crystal, system, theory, remark, "coverage-induced shift of the transition-state energy from its clean-surface value, both relative to the gas phase [eV]"
reaction Ru(dmbd)(CO)3* → Ru(CH3C(CH)C(CH2)CH3)(CO)3* + H* on Ru(0001) precovered with 10.1 H per nm², "1.59 nm² cell, dmbd: 2,3-dimethylbutadiene", rev-vdW-DF2, this method missed its lab check on clean surfaces' barriers; the search may have missed a lower arrangement of the layer; it binds differently on the clean surface, 1.03
HCOOH* dissociation into HCO* and OH* on F-precovered Mo(110) (10.7 F/nm²), periodic surface cell of 1.12 square nanometres, RPBE//rev-vdW-DF2, "the layer has a lower arrangement that the search missed; the barrier may be too high, as the path starts above the reactants' lowest state; the layer rearranges into a higher form than its reference, and a lower one may exist", 0.75
elementary step RhCl(CO)2* + B* ⟶ Rh(CO)2* + BCl* on B-precovered Rh(111) at 23.8 B per nm², periodic surface cell of 1.01 square nanometres, r2SCAN+rVV10//rev-vdW-DF2, "the same calculation in rev-vdW-DF2 missed its lab check on clean surfaces' barriers; the layer has a lower arrangement that the search missed; the barrier may be too high, as the path starts above the reactants' lowest state; the surface itself rearranges; the layer rearranges into a lower form than its reference; the slab's lower magnetic state isn't used", 0.78
the reaction AlH3(N(CH3)3)* → AlH3* + N(CH3)3* on Ir(111) precovered with 11.6 F per nm², 1.03 nm² cell, optB88-vdW//rev-vdW-DF2, "the same calculation in rev-vdW-DF2 missed its lab check on clean surfaces' barriers; only an estimate, as no saddle converged; the clean surface's value is doubtful", -1.15